## S on Mo's site in free-standing monolayer MoS2 (2H) under 2% biaxial compression
rev-vdW-DF2 results
remark: such values missed their lab check
E(1+/0) - E_VBM: -0.03 eV
E_CBM - E(1+/0): 1.84 eV
absolute (+1/0) transition level (vacuum level = 0): -6.10 eV
E(0/1-) - E_VBM: 1.29 eV
E_CBM - E(0/1-): 0.52 eV
absolute (0/-1) transition level (vacuum level = 0): -4.77 eV

## h-BN, Ir_B
r2SCAN+rVV10 with HSE06 band edges results
remark: spin-orbit coupling matters here, and is left out; less sure for a partly filled d or f shell; an unsure finite-size correction; the host's gap may be too narrow
E(2+/1+) - E_VBM: 0.43 eV
E_CBM - E(2+/1+): 5.08 eV

## monoclinic HfO2 in P21/c, P on Hf's site, net spin 0 μB at charge +1 and 1 μB at charge 0, in a metastable form at charge +1
DD-r2SCAN results
remark: one charge is never the lowest (negative U)
E(1+/0) - E_VBM: 3.57 eV
E_CBM - E(1+/0): 3.01 eV

## Br substitutional at the Se site of freestanding single-layer 1T-HfSe2
DFT-HSE06 results
remark: a shallow level, mostly set by the cell's size; depends on the cell's size; such values missed their lab check
E(1+/0) - E_VBM: 1.13 eV
E_CBM - E(1+/0): 0.23 eV
absolute (+1/0) transition level (vacuum level = 0): -5.01 eV

## alpha-As2Te3 in C2/m, F on Te's site, on the 4i site with 3 As neighbours at a mean 2.82 Å
DFT-HSE06 results
remark: spin-orbit coupling matters here, and is left out; this method missed its lab check
E(1+/1-) - E_VBM: 0.52 eV
E_CBM - E(1+/1-): 0.24 eV

## wurtzite AlN in P63mc, Ga on Al's site next to a vacancy of N, in its lowest form at each charge
DFT-HSE06 results
remark: its two charges lie on unlike sites or axes; not checked against measurements
E(0/1-) - E_VBM: 4.49 eV
pressure coefficient of ε(0/-1) − EV: 9 meV/GPa
pressure coefficient of the depth of the (0/-1) charge transition level below the conduction band edge: 35 meV/GPa

## rutile SnO2 in P42/mnm, Au_i
r2SCAN with HSE06 band edges results
remark: a lower state may be missing; spin-orbit coupling matters here, and is left out; less sure for a partly filled d or f shell; an unsure finite-size correction; the host's gap may be too narrow
E(3+/2+) - E_VBM: 1.27 eV
E_CBM - E(3+/2+): 1.58 eV

## sinoite (Si2ON2), Ta_i
DD-RSH-CAM results
remark: a lower state may be missing; spin-orbit coupling matters here, and is left out; less sure for a partly filled d or f shell; the host's gap may be too wide; this method missed its lab check
E(0/1-) - E_VBM: 5.36 eV
E_CBM - E(0/1-): 2.75 eV
E(1-/2-) - E_VBM: 6.57 eV
E_CBM - E(1-/2-): 1.53 eV
E(2-/3-) - E_VBM: 7.38 eV
E_CBM - E(2-/3-): 0.72 eV

## Ni adatom defect in free-standing monolayer phosphorene
r2SCAN+rVV10+SOC results
remark: such values missed their lab check
E(1+/0) - E_VBM: -0.29 eV
E_CBM - E(1+/0): 1.33 eV
absolute (+1/0) transition level (vacuum level = 0): -5.49 eV

## zinc-blende AlAs, O_As–H_i complex, in its lowest form at each charge
DFT-HSE06 results
remark: not checked against measurements
E(2+/0) - E_VBM: 0.21 eV
pressure coefficient of ε(+2/0) − EV: -80 meV/GPa
pressure coefficient of the depth of the (+2/0) charge transition level below the conduction band edge: 59 meV/GPa

## zinc-blende GaAs in F-43m, Zr_Ga
DFT-HSE06 results
remark: spin-orbit coupling matters here, and is left out; less sure for a partly filled d or f shell; this method missed its lab check
E(1+/0) - E_VBM: 1.05 eV
E_CBM - E(1+/0): 0.31 eV

## ordered Hf0.5Zr0.5O2 in Cmmm, Sb_Hf
DD-RSH-CAM results
remark: this method missed its lab check
E(1+/1-) - E_VBM: 4.32 eV
E_CBM - E(1+/1-): 2.14 eV

## free-standing 2H-MoTe2 monolayer with Zr at the Mo site
dielectric-dependent range-separated hybrid r2SCAN results
remark: such values missed their lab check
E(1+/0) - E_VBM: 0.21 eV
E_CBM - E(1+/0): 1.70 eV
absolute (+1/0) transition level (vacuum level = 0): -5.19 eV
E(0/1-) - E_VBM: 0.79 eV
E_CBM - E(0/1-): 1.11 eV
absolute (0/-1) transition level (vacuum level = 0): -4.60 eV

## 4H-SiC in P63mc, B_i, net spin 1 μB at charge 0 and 0 μB at charge -1
DD-r2SCAN results
remark: one charge is never the lowest (negative U)
E(0/1-) - E_VBM: 2.47 eV
E_CBM - E(0/1-): 1.04 eV

## tetragonal TiBaO3 in P4mm, Fe_Ti
r2SCAN with HSE06 band edges results
remark: the perfect host is probably unstable at 0 K; less sure for a partly filled d or f shell; the host's gap is unsure; this method missed its lab check
E(1-/2-) - E_VBM: 2.76 eV
E_CBM - E(1-/2-): 0.55 eV

## ZrO2 in P42/nmc, interstitial Zn
r2SCAN with HSE06 band edges results
remark: a lower state may be missing; the host's gap may be too narrow
E(2+/0) - E_VBM: 4.93 eV
E_CBM - E(2+/0): 0.78 eV

## diamond cubic Si in Fd-3m, interstitial Re, net spin 0 μB at charge +1 and 1 μB at charge 0
DFT-HSE06 results
E(1+/0) - E_VBM: 0.77 eV
E_CBM - E(1+/0): 0.36 eV
measured: Si (Fd-3m): defect level below the conduction band = 0.35 eV (for Re, donor, interstitial, DLTS)

## trigonal YOF, Sn_Y
DD-RSH-CAM results
remark: the host's gap may be too wide; this method missed its lab check
E(1+/1-) - E_VBM: 4.98 eV
E_CBM - E(1+/1-): 3.54 eV

## amorphous Si3N4 with one added Ir atom, mean over cells' lowest sites
DFT-r2SCAN results
remark: not checked against measurements; a learned potential made the glass; the guest binds to a flaw of the glass in some cells; charge or spin leaves the guest in some cells; an electronic state is unsure; inside a band
E(3+/2+) - E_VBM: -0.03 eV

## Al7BN8 in Cm, interstitial Zn, an ordered alloy
r2SCAN with HSE06 band edges results
remark: a lower state may be missing; the guest may have taken a host atom's site; the host's gap may be too narrow
E(2+/1+) - E_VBM: 2.77 eV
E_CBM - E(2+/1+): 2.31 eV
E(1+/0) - E_VBM: 3.50 eV
E_CBM - E(1+/0): 1.59 eV

## N-for-O substitution in amorphous Ga-Zn oxide with 2 Ga to every 1 Zn, at an O site originally bonded to Ga at 1.85 Å, Ga at 2.03 Å, Zn at 2.12 Å, Zn at 2.15 Å
DFT-r2SCAN results
remark: a learned potential made the glass; not checked against measurements, and a related check on crystals missed; one site in one model; includes a lasting rearrangement of the glass
E(1+/1-) - E_VBM: 0.65 eV

## diamond (C), Pt_C
r2SCAN with HSE06 band edges results
remark: not converged with the cell's size; spin-orbit coupling matters here, and is left out; less sure for a partly filled d or f shell; the host's gap may be too narrow
E(0/1-) - E_VBM: 3.77 eV
E_CBM - E(0/1-): 1.53 eV

## CuAu-ordered Ga0.5Al0.5As, Ag_Ga, an ordered alloy
DD-RSH-CAM results
remark: less sure for a partly filled d or f shell; a charge may not be stable
E(1+/0) - E_VBM: 0.09 eV
E_CBM - E(1+/0): 1.94 eV

## zinc-blende GaP, Ta_Ga
r2SCAN with HSE06 band edges results
remark: spin-orbit coupling matters here, and is left out; less sure for a partly filled d or f shell
E(2+/1+) - E_VBM: 0.33 eV
E_CBM - E(2+/1+): 1.93 eV
E(1+/0) - E_VBM: 0.80 eV
E_CBM - E(1+/0): 1.46 eV
E(0/1-) - E_VBM: 2.09 eV
E_CBM - E(0/1-): 0.17 eV